polar orthorhombic Hf0.75Zr0.25O2 (space group 29) with cation-site Al at 12.5% and compensating O vacancies on 3.12% of the O sublattice, 0 GPa, one Hf21Zr7Al4O62 quasirandom supercell, spatially uniform +P to −P switching, tetragonal pathway; r2SCAN+rVV10 (remark: not checked against measurements; the tetragonal structure is distorted; the reversed state isn't stable); barrier to the t-phase 13.5 meV per formula unit
gas-phase dissociative electron attachment e⁻ + CrO2H(NMe2) → CrO2H⁻ + NMe2; CCSD(T)//ωB97X-D3(BJ) (remark: not checked against measurements; some of this molecule's thresholds have a large triples correction); thermodynamic energy threshold E_thr at 0 K 0.90 eV
Ge_i in amorphous In2O3, q = +4, cell-to-cell mean; r2SCAN meta-GGA (remark: a learned potential made the glass); Bader charge of germanium (Ge) at the saddle point of the diffusion hop 2.38 e; M_tot at the migration TS 0.0 Bohr magnetons; minimum Ge–neighbour separation at the saddle point of the migration path 1.75 Å; strain energy of the amorphous host at the migration saddle point 7.96 eV
cobalt in Fm-3m, cubic, atomic O adsorbate on the (111)-oriented surface, surface: vicinal (332) (unreconstructed), step: B (close-packed, triangular microfacet), terrace width: 11.3 Å, coverage: 1 O/7.3 Å of step, site: mid-terrace fcc hollow, coordination: 3 Co_terrace; GGA-PBEsol (remark: converged only to about 0.04 eV); work function minus that of the bare surface 0.12 eV
CoCl2* + Si* → CoCl* + SiCl* on Si-terminated CoSi2(111) with a Si precoverage of 16.1 per nm², surface cell area 1.12 nm²; r2SCAN+rVV10//rev-vdW-DF2 (remark: the same calculation in rev-vdW-DF2 missed its lab check on clean surfaces' barriers; it may split as it lands; the barrier may be too low, as DFT didn't follow the whole path; DFT didn't follow the whole path); energy barrier measured from the isolated adsorbed reactants 0.50 eV
AlN(0001) with 0.75 F per top-layer Al atom, surface F atom (bonded to Al; 0.1 Å below the adsorbate-free surface's top heavy atom; one of 4 alike) beside intact adsorbed acetic acid, surface coverage 1.00 nm⁻²; r2SCAN ΔSCF on r2SCAN+rVV10 geometries (remark: its lab check passed, but had no case like this; the slab has an unscreened polarization field; the slab's own field lowers the top's lines by roughly 0.55 eV against the substrate's; a bond of the surface opens); F 1s BE (vs. E_vac of the adsorbate-free surface, one-point calibration to experiment) 690.45 eV
WO3 with an amorphous structure, reaction W-O + HF → W-F + H-O of one molecule with one W-O bond, at one 1.69 Å bond picked as typical, with the attacked W bonded to 6 O, and the leaving O to 1 W, in the product; r2SCAN+rVV10 (remark: a learned potential made the glass; its cells are open ones, with large voids; the attacked bond doesn't fully break); net Bader charge of the tungsten atom under attack 3.12 e; Bader charge of the leaving oxygen -1.10 e; Bader charge on the F atom of the molecule -0.60 e; net Bader charge on the transferring H 0.66 e
amorphous In-Ga-Zn-O (In:Ga:Zn = 4:2:3), H atom (neighbours Ga at 1.56 Å (which has 2 O); nearest O at 2.44 and 2.53 Å) at an O vacancy holding two H (charge 0; as two H on metals; the missing O was bonded to 1 In, 1 Ga and 2 Zn; nearest metals Ga at 1.6 Å, Zn at 1.9 Å, In at 2.5 Å, Zn at 2.7 Å and Zn at 3.4 Å); r2SCAN meta-GGA (remark: such values missed their lab check, which had only other elements; a learned potential made the glass); nuclear quadrupole coupling constant C_Q of ²H 0.078 MHz; asymmetry parameter of the nuclear quadrupole interaction 0.09
a single Mo adatom at an A step (with a square microfacet) of Pd(111); r2SCAN+rVV10 (remark: this method missed its lab check on metal adatoms; the adatom is metastable, as it's lower once it enters or rearranges the surface; functionals disagree on its spin; the slab's magnetism may be an artefact); energy change on adsorbing a free atom at the step's foot (negative if bound) -4.936 eV
Hf0.5Zr0.5O2 (polar orthorhombic, No. 29) doped with Y and P on 6.25% and 6.25% of the cation sites respectively, relaxed lattice parameters and positions (zero stress), one Hf14Zr14Y2P2O64 SQS, no configurational averaging; r2SCAN meta-GGA (remark: not checked against measurements); B_VRH 176 GPa; G_VRH 83 GPa
reaction Ru(tmm)(CO)3* → Ru(CO)3* + tmm* on Al-terminated RuAl(100) precovered with 5.0 C2H5 per nm², 1.61 nm² cell, tmm: trimethylenemethane; optB88-vdW//rev-vdW-DF2 (remark: the same calculation in rev-vdW-DF2 missed its lab check on clean surfaces' barriers; DFT didn't follow the whole path); activation barrier relative to the adsorbed reactant 1.66 eV; apparent activation barrier, referenced to the gas-phase reactant 1.13 eV
a parallel bilayer of GaSe-type AlSe on ZrS2 in AbC CaaC stacking, sites lettered from the bottom, anions in capitals, strained to a common lattice; HSE06-D3(BJ) on r2SCAN+rVV10 geometries (remark: not checked against measurements; sensitive to the layer spacing, which this method didn't relax); energy relative to AbC AbbA stacking 105.30 meV per unit cell
the reaction 2 WOCl4(g) + 3 H2(g) → W(s) + WO2Cl2(g) + 6 HCl(g); r2SCAN+rVV10//rev-vdW-DF2 (remark: this method missed its lab check, putting depositions too far uphill); ΔEel for the reaction 1.86 eV; reaction free energy at 200 °C with each gas at 1 bar 0.35 eV; reaction free energy at 300 °C with each gas at 1 bar 0.03 eV; reaction free energy at 400 °C with each gas at 1 bar -0.27 eV
originally bare rutile-type GeO2(110) slab with 0.9 O nm⁻² removed and 2 Cl added in place of each, 1.07 nm² surface cell; r2SCAN+rVV10 (remark: from a provisional projection; sensitive to the slab's thickness); pre-modification mean ICOHP of the back bonds to O that survive, at surface Ge that becomes bonded to 1 added Cl -5.55 eV; mean ICOHP of remaining germanium–oxygen back bonds after the modification at surface Ge attached to 1 added Cl -5.54 eV
transition state for the abstraction channel leading to Al(CH2)(CH3)2 + NH3 in the gas-phase reaction of Al(CH3)3 with NH2, reaction path with spin multiplicity 2; ωB97X-D3(BJ); modulus of the imaginary frequency ω‡ 1431 cm^-1; length of the extra aluminum-nitrogen bond connecting the two reaction partners 1.93 Å; Mayer bond order of the additional Al–N bond between the two reactants 0.71; q_Hirshfeld (first reactant fragment) 0.07 e; total spin population on the atoms of the first reactant 0.91
hydroxylated bixbyite In2O3(111), with 3.4 bridging OH per nm², surface O atom (bonded to H and 3 In; donating an H bond to F; 0.9 Å below the adsorbate-free surface's top heavy atom) beside reacted HF (split into F (on In) and H (on O)), coverage 0.56 per nm²; r2SCAN ΔSCF on r2SCAN+rVV10 geometries (remark: its lab check passed, but had no case like this; other products may be lower); O 1s BE (vs. E_vac of the adsorbate-free surface, one-point calibration to experiment) 536.15 eV; O 1s chemical shift referenced to the substrate's own O 1s line 2.28 eV; initial-state contribution to the O 1s core-level shift relative to the substrate peak 1.30 eV; final-state relaxation term in BE(O 1s) − BE(substrate O 1s) 0.98 eV
beta-silicon nitride in P63/m, hexagonal, substitutional Mg impurity at the Si site next to a Si-on-N antisite, 3-fold Si-coordinated N site, mean distance 1.74 Å, total magnetic moment 1 μB for q = +2 and 0 μB for q = +1, metastable configuration for q = +1; HSE06 hybrid DFT (remark: it has rearranged away from the named sites); configuration-coordinate difference ΔQ between the q = +2 and q = +1 equilibrium geometries 2.53 amu^½ Å; largest shift in atomic position between the relaxed +2 and +1 charge states 0.25 Å
a-In-Ga-O (cation ratio In:Ga = 2:1), In atom (bonded to 5 O at 2.03 to 2.23 Å), melt-quench model no. 5, without defects; r2SCAN with semicore states (remark: such values missed their lab check, which had only other elements; a learned potential made the glass; the sign means little, as η is near 1); ¹¹⁵In quadrupolar coupling constant C_Q -48 MHz
addition reaction MoO2Br2 + H2S → MoO(OH)(SH)Br2 in the gas phase; transition-state theory with Eckart tunneling on PBE0-D3(BJ)//ωB97X-D3(BJ) (remark: not checked against measurements; may be far slower at low pressure); log10(k∞/cm³ molecule⁻¹ s⁻¹) at 100 °C -23.4; log10(k∞/cm³ molecule⁻¹ s⁻¹) at 200 °C -21.5; log10(k∞/cm³ molecule⁻¹ s⁻¹) at 300 °C -20.1; log10(k∞/cm³ molecule⁻¹ s⁻¹) at 400 °C -19.1
InGaZnO4 (amorphous, quench rate = 3 K/ps), In atom (bonded to 6 O; 3.65 Å from the defect) at an O vacancy with one H 2.3 Å away (charge -1; as H on metal; the missing O was bonded to 2 In and 1 Ga; the metals nearest to the vacant site are Ga at 1.4 Å, In at 1.8 Å, In at 2.2 Å, Ga at 3.3 Å and Zn at 3.5 Å); HSE06 on r2SCAN geometries (remark: such values missed their lab check, which had only other elements; a learned potential made the glass; metals trap two of the electrons, and in HSE06 such forms are almost never as stable as charge +1); ¹¹⁵In quadrupolar coupling constant C_Q 239 MHz
Si(CH3)2(OC(CH3)(CHC(CH3)(O)))* → acac* + Si(CH3)2* on Pt(111), acac: acetylacetonate; r2SCAN+rVV10//rev-vdW-DF2 (remark: the same calculation in rev-vdW-DF2 missed its lab check); activation barrier relative to the adsorbed reactant 0.83 eV
amorphous SiOₓ with x = 1.75 (modelled as Si40O70), reaction Si-Si + HBr → Si-Br + H-Si of one molecule with one Si-Si bond, at one 2.38 Å bond picked as typical, with the attacked Si bonded to 3 O and 1 Si, and the leaving Si to 3 O and 1 Si at angles of 107°, 108° and 118° to the bond, at the transition state; r2SCAN+rVV10 (remark: the glass is a bond-switching model; other bonds change too); net Bader charge of the silicon atom under attack 3.00 e; Bader charge of the leaving silicon 2.86 e; Bader charge on the Br atom of the molecule -0.44 e; net Bader charge on the transferring H -0.53 e
hydroxylated (0001) surface of α-Al2O3 with a bridging OH density of 15.3 nm⁻², N atom (in NH; bonded to H, and to O of the surface; donating an H bond to O) of reacted atomic N (turned into NH (with H from the slab, on O)), surface coverage 0.73 nm⁻²; r2SCAN+rVV10 (remark: other products may be lower); r(N-H) 1.03 Å; N–O bond length to the surface 1.35 Å; H···O distance of the donated hydrogen bond 2.19 Å; height above the topmost non-hydrogen atom of the adsorbate-free surface 1.3 Å
Si-H scission by F⁻(aq) (SiGeSn model cluster: Si(SiH3)(SnH3)(OH)-H), 3 additional explicit water molecules, 1 M etchant, associative mechanism; ωB97M-V/C-PCM//B3LYP-D4 (remark: this method missed its lab check); Gibbs free energy of association of the separated reactants into the reactant complex at 25 °C 21.5 kJ/mol; Gibbs free energy change for forming the intermediate adduct from the separated reactants at 25 °C 21.4 kJ/mol; G_rel of TS2 (Si-H scission, 3 H transfers, T = 25 °C, isolated reactants as zero) 79.6 kJ/mol; ΔG of the product complex vs. separated reactants (25 °C) -48.8 kJ/mol
Si(111) slab with Cl surface coverage of 3.9 atoms per square nanometre, built from the bare (2×2) surface with adatoms and rest atoms, removal of one surface atom as SiCl2(g), 1.53 nm² surface cell; HSE06//r2SCAN+rVV10 (remark: not checked against measurements; an upper bound); removal energy at the easiest site found, with any ligands taken from the surface 3.88 eV
zircon-type hafnium silicate, substitutional La impurity at the Hf site next to a substitutional P impurity at the Si site, defect charge of 0; r2SCAN meta-GGA (remark: such values missed their lab check, which had only other elements); initial-state chemical shift of the hafnium 4f binding energy for one atom 4.5 Å from the centre of the defect, referenced to the perfect lattice 0.16 eV
otherwise bare InAs(110), reaction AsH3(g) + CH3* → AsH2* + CH4(g) (exchange with a surface group; the molecule's H atom bonds to the surface group's C atom, and the rest of the molecule stays on the surface) at a surface In atom, with an H-terminated As neighbour, 1.57 nm² supercell; r2SCAN+rVV10; QTAIM (Bader) charge of the reacting In atom at the transition state 0.94 e; QTAIM (Bader) charge of the reacting C atom at the transition state -0.42 e; QTAIM (Bader) charge of the reacting As atom at the transition state 0.32 e; QTAIM (Bader) charge of the reacting H atom at the transition state 0.15 e
(110) surface of ZnF2, ligand transfer F* + AlCl(CH3)2 → CH3* + AlFCl(CH3), which hands CH3 to a top Zn atom (originally bonded to 5 F; already with 1 CH3 in place of as many F), 1.65 nm² surface cell; RPBE//r2SCAN+rVV10 (remark: not checked against measurements; other bonds change too; the ligand ends on another atom); E_rxn, isolated reactants to isolated products 0.87 eV; E_des of the gaseous product 1.17 eV
gas-phase DEA channel VCl3(NiPr2) + e⁻ → VCl3 + NiPr2⁻; ωB97M-V//ωB97X-D3(BJ) (remark: not checked against measurements); thermodynamic energy threshold E_thr at 0 K 1.90 eV
amorphous Ga-Zn oxide (Ga:Zn = 2:1), O atom (bonded to 2 Ga and 1 Zn; 2.34 Å from the defect) at an O vacancy (charge +2; the missing O was bonded to 3 Ga; nearest metals Ga at 2.1 Å, Ga at 2.1 Å, Ga at 2.6 Å, Ga at 2.8 Å and Zn at 2.9 Å); r2SCAN meta-GGA (remark: not checked against measurements; a learned potential made the glass; without the cell's charged background, about 0.2 eV higher per unit of positive charge; with the core hole its sign may differ); O 1s XPS binding energy shift (initial-state approximation) referenced to the mean of all O sites in the defect-free film 0.48 eV; initial-state ΔBE(O 1s) vs. the same atom without the defect 0.61 eV
a shorted capacitor of wurtzite ZnO (0001) between N-ended WN(0001) electrodes, 8 cation planes thick, NiAs-type WN strained to fit the film, abrupt single-domain model; r2SCAN+rVV10 (remark: this method missed its lab check; an electrode reconstructed; a band edge is near the Fermi level in r2SCAN+rVV10, so carriers may spill into the film; includes any change in the interface's bonding); ΔφBn on switching P from pointing toward the electrode to pointing away from it -0.34 eV; effective screening length λ -0.017 Å
(01-12) GaF3 with one additional GaF3 unit, reaction Ga* + F* + CH3OH(g) → Ga(OCH3)* + HF(g) at the added Ga atom (originally bonded to 6 F), 2.01 nm² surface cell; rev-vdW-DF2//r2SCAN+rVV10 (remark: not checked against measurements; a state may be metastable); reaction energy of ligand uptake -0.42 eV